DFT results

## amorphous Ga-Zn oxide (Ga:Zn = 2:1), Ga atom (bonded to 4 O; 3.54 Å from the defect) at an O vacancy with one H 2.0 Å away (charge -1; as H on metal; the missing O was bonded to 2 Ga and 2 Zn; the metals nearest to the vacant site are Ga at 1.5 Å, Zn at 1.6 Å, Ga at 2.0 Å, Zn at 2.7 Å and Zn at 2.8 Å)
LAK on r2SCAN geometries results
remark: such values missed their lab check; a learned potential made the glass; metals trap two of the electrons; the sign means little, as η is near 1
⁷¹Ga quadrupolar coupling constant C_Q: -11.9 MHz

## amorphous Ga$_2$O$_3$ (a-Ga$_2$O$_3$), Ga atom (bonded to 4 O; 3.18 Å from the defect) at interstitial H (charge -1; as H on metal; nearest metals Ga at 1.7 Å, Ga at 1.8 Å, Ga at 2.6 Å, Ga at 2.9 Å and Ga at 3.2 Å)
LAK on r2SCAN geometries results
remark: such values missed their lab check; a learned potential made the glass; usually not the lowest form at this charge
⁷¹Ga quadrupolar coupling constant C_Q: -23.8 MHz

## amorphous Ga-Zn oxide (Ga:Zn = 5:1), Ga atom (bonded to 4 O at 1.83 to 1.85 Å) (the lower in coupling of 2 such), defect-free, quenched sample 6
r²SCAN results
remark: such values missed their lab check; a learned potential made the glass; the sign means little, as η is near 1
⁷¹Ga quadrupolar coupling constant C_Q: -12.8 MHz
EFG asymmetry parameter η: 1

## amorphous In-Ga oxide (In:Ga = 1:5), Ga atom (neighbours O at 1.81, 1.82, 1.89 and 1.95 Å; nearest metal In at 3.16 Å; 2.56 Å from the defect) at interstitial H (charge +1; as a hydroxyl; nearest metals Ga at 2.4 Å, Ga at 2.5 Å, Ga at 2.6 Å, In at 2.8 Å and Ga at 2.8 Å)
r²SCAN results
remark: such values missed their lab check; a learned potential made the glass
⁷¹Ga quadrupolar coupling constant C_Q: -26.5 MHz
EFG asymmetry parameter η: 0.76

## a-In-Ga-O (cation ratio In:Ga = 1:2), Ga atom (bonded to 4 O; 3.26 Å from the defect) at an O vacancy with two H 3.5 and 4.1 Å away (charge 0; as two H on metals; the missing O was bonded to 1 In and 2 Ga; the metals nearest to the vacant site are Ga at 2.0 Å, In at 2.0 Å, Ga at 2.3 Å, In at 3.0 Å and In at 3.5 Å)
LAK on r2SCAN geometries results
remark: such values missed their lab check; a learned potential made the glass
⁷¹Ga quadrupolar coupling constant C_Q: -11.2 MHz